crystal, space group, case, theory, remark, result
orthorhombic Sr2PdGe, "Amm2, No. 38", -, r²SCAN+rVV10, -, magnetic moment per atom 0.0 Bohr magnetons per atom
tetragonal Nb2B(312), "I4/mcm, No. 140", -, DFT (r2SCAN), -, electron work function 3.8 eV
orthorhombic CuAsSe, "Pnma, No. 62", -, DFT (r2SCAN), -, shear modulus G 27 GPa; Young's modulus (Y) 71 GPa
monoclinic scandium niobate, "C2/c, No. 15", -, DFT (r2SCAN), -, shear modulus G 55 GPa; Young's modulus (Y) 148 GPa
cubic ThTl3, "Pm-3m, No. 221", -, DFT (r2SCAN), -, compression modulus 66 GPa
Hf4TaOs5, P4/mmm, (105) surface, DFT (r2SCAN), -, electron work function 4.6 eV
XeTe2O2F10, P21/c, -, G0W0 with spin-orbit coupling, -, calculated energy band gap 6.2 eV
orthorhombic Ba2Si5N8(001), "Pmn21, No. 31", -, DFT (r2SCAN), may be polar, γ_surf 2.0 J/m²
olivine-type Mg2SnSe4, -, -, hybrid DFT (HSE06), -, calculated direct gap Eg^dir 2.37 eV; bandgap calculated with spin–orbit coupling (SOC) 2.24 eV
monoclinic Cs8Hg7MnH8F48(010), "Cm, No. 8", -, DFT (r2SCAN), -, γ_surf 0.2 J/m²
trigonal NaBiGeTe3, "P3m1, No. 156", -, r²SCAN+rVV10, -, formation energy per atom -0.4 eV per atom
hexagonal germanium dioxide, -, -, DD-r²SCANH with spin-orbit coupling, -, DD-r²SCANH Eg(min. direct) − Eg(fundamental) 0.05 eV
orthorhombic Hg2BeTe3, "Cmc21, No. 36", C_i center, r²SCAN+rVV10, -, V(host + one C atom) − V(host) 6.1 Å^3; net spin moment change of the simulation cell after inserting one carbon atom 0.00 μB
Sc(TeO3)F, P21/m, (010) surface, DFT (r2SCAN), -, γ_surf 0.5 J/m²
YCo2GaC, Cmcm, -, DFT (r2SCAN), -, "largest site-resolved magnetic moment 0.61 μB; μ0M 0.00 T; absolute DOS spin polarization at EF 0.00 %; lowest energy among non-FM spin configurations, referenced to FM -6 meV per magnetic atom"
orthorhombic Ti2VO4(010), "Fdd2, No. 43", -, r²SCAN+U, -, γ_surf 1.4 J/m²
orthorhombic MnMoSeO6, "P21212, No. 18", -, r²SCAN+U+rVV10, -, sliding energy barrier 21.82 meV/Å^2; sliding energy barrier (higher value if there are two interlayer gaps) 21.82 meV/Å^2
rhombohedral Pd6Al, "R-3m, No. 166", -, r²SCAN+rVV10, -, formation energy per atom -0.3 eV per atom
chromium germanium carbide MAX phase(10-12), -, -, DFT (r2SCAN), -, electron work function 4.3 eV
BaMg2Ge2, I4/mmm, -, DFT (r2SCAN), -, compression modulus 48 GPa
orthorhombic scandium(III) telluride, "Fddd, No. 70", -, HSE06 with spin-orbit coupling, -, offset of the lowest direct bandgap above the fundamental bandgap (HSE06 hybrid functional with spin–orbit interaction) 0.00 eV; HSE06 band gap reduction due to spin-orbit coupling 0.35 eV
orthorhombic Ca5Al2Sb6(010), "Pbam, No. 55", -, "HSE06, as a correction to r²SCAN+rVV10", -, ionisation energy calculated with HSE06 3.12 eV; HSE06 electron affinity 2.53 eV
orthorhombic Sc5As2S(011), "Pnma, No. 62", -, DFT (r2SCAN), -, r2SCAN molecular adsorption energy of H2 -0.28 eV
tetragonal Cs2MgSnTe4, "I-42m, No. 121", -, hybrid DFT (HSE06), -, calculated energy band gap 1.8 eV
orthorhombic Ba3Nb16O23(010), "Cmmm, No. 65", -, the study of adsorption in HSE06+D4 (starting from r²SCAN's structures), -, adsorption energy E_ads of OH calculated using HSE06 with the D4 dispersion correction -0.52 eV
triclinic La6SnO12, "P-1, No. 2", -, DFT (r2SCAN), -, volume per atom 16 Å^3/atom
monoclinic Fe3Ni3B2, "P21, No. 4", -, DFT (r2SCAN), -, compression modulus 210 GPa
Y3Tl, P63/mmc, -, DFT (r2SCAN), -, mean energy for a set of vacant lattice sites 1.23 eV
orthorhombic Tl2CdBr2Cl2(110), "Ama2, No. 40", -, r²SCAN+rVV10, -, γ_surf 0.2 J/m²
HfSi2O6, Ibam, -, "G₀W₀@r²SCAN, before the exciton", -, calculated G0W0 band gap without excitonic effects 8.24 eV
monoclinic Fe2Co5, "C2/m, No. 12", -, DFT (r2SCAN), -, formation energy per atom -0.1 eV per atom
triclinic Mn2Al13, "P-1, No. 2", -, DFT (r2SCAN), -, ρ 3.28 g/cm³; formation energy ΔEcp relative to the most competing phases 61 meV/atom; cohesion energy 3.61 eV per atom; DOS at the Fermi level 0.37 per eV per atom